Compound, Space group, Functional, Result
Pa2F9, #217, DFT (r2SCAN), magnitude of the spin contribution to the protactinium magnetic moment in the presence of SOC 0.31 Bohr magnetons
Nb2RhAu, #123, DFT (r2SCAN), imaginary part of the dielectric constant due to interband transitions at 3 eV 17; imaginary part of the dielectric constant due to interband transitions at 5 eV 11
KHC4O4Cl2, #1, DFT (r2SCAN), 3p orbital population per K atom (occupied states) 6.0; occupied K 3p band center relative to the valence band maximum -11.54 eV; 1s orbital population per H atom (occupied states) 0.4; occupied H 1s band center relative to the valence band maximum -8.74 eV; 2p orbital population per C atom (occupied states) 2.1; occupied C 2p band center relative to the valence band maximum -5.64 eV
BaPbHgO2Br2, #8, r²SCAN + spin-orbit coupling, valence-band spin splitting 55 meV; k-linear spin-splitting coefficient of the valence band 0.21 eV Å; spin splitting ΔCB 660 meV
K3CeY2Se6, #12, r²SCAN+rVV10, single-crystal elastic constant C44 26.7 GPa; single-crystal elastic constant C55 26.6 GPa; single-crystal elastic constant C66 29.8 GPa; single-crystal elastic constant C15 -9.9 GPa; single-crystal elastic constant C25 9.8 GPa; single-crystal elastic constant C35 0.0 GPa
CaMgInGa, F-43m, DFT (r2SCAN), average QTAIM atomic volume of Ca 14.2 Å3; average QTAIM atomic volume of Mg 8.1 Å3; average QTAIM atomic volume of In 38.0 Å3; average QTAIM atomic volume of Ga 32.6 Å3
YNi4Pt, F-43m, DFT (r2SCAN), average spin moment ms per Ni site including the moments it induces 0.50 Bohr magnetons
Ag4AuGa, #38, DFT (r2SCAN), imaginary part of the dielectric constant due to interband transitions at 0.5 eV 73; imaginary part of the dielectric constant due to interband transitions at 0.75 eV 106; imaginary part of the dielectric constant due to interband transitions at 1 eV 69; imaginary part of the dielectric constant due to interband transitions at 1.25 eV 32; imaginary part of the dielectric constant due to interband transitions at 1.5 eV 19; imaginary part of the dielectric constant due to interband transitions at 2 eV 9.5